Computed values

Crystal, Space group, Functional, Strongest Raman line [cm-1], Strongest Raman line percent of area, Strongest Raman line efficiency [×10⁻⁹ per cm per sr], Total Raman efficiency [×10⁻⁹ per cm per sr], Mean electronic permittivity
ordered Sn₀.₂₅Ge₀.₇₅Se, Pm, r2SCAN+rVV10 and r2SCAN, 153, 17, 17000, 100000, 13.53
In₂Sr₃P₄, Pnnm, r2SCAN+rVV10 and r2SCAN, 309, 20, 1200, 6200, 8.45
Al₂GaN₃, Cm, r2SCAN meta-GGA, 583, 13, 19, 140, 4.56
Al₂Mg₂BaN₄, Cm, r2SCAN meta-GGA, 389, 13, 62, 460, 5.18
Al₂GeO₄, Ama2, r2SCAN meta-GGA, 137, 31, 71, 230, 3.11
KZnB₃H₁₂, R3, r2SCAN meta-GGA, 2493, 25, 150, 620, 2.25
YBiP₂O₈, I4̄m2, r2SCAN meta-GGA, 979, 24, 50, 210, 3.51
NiBaTeO₆, P312, r2SCAN+U and r2SCAN, 604, 42, 1500, 3700, 4.67
WV₂O₈, Cm, r2SCAN meta-GGA, 131, 44, 3900, 9000, 5.38
Ga₆Ba₅O₁₄, Cmc2₁, r2SCAN meta-GGA, 259, 5, 15, 270, 3.42
Ga₂SO₉TeH₂, P2₁/m, r2SCAN+rVV10 and r2SCAN, 784, 16, 140, 870, 3.22
TiIn₂ZnO₆, R3, r2SCAN meta-GGA, 95, 20, 260, 1300, 4.83
MoLa₂O₆, I4̄2m, r2SCAN meta-GGA, 954, 30, 290, 990, 3.87
Ag₂GeSe₂S, Cmc2₁, r2SCAN+rVV10 and r2SCAN, 249, 55, 22000, 39000, 8.58
InAuMg₂S₄, I4̄2m, r2SCAN meta-GGA, 262, 30, 1200, 4200, 5.57
stillwellite-type LBGO, P3₁, r2SCAN meta-GGA, 381, 11, 34, 320, 3.45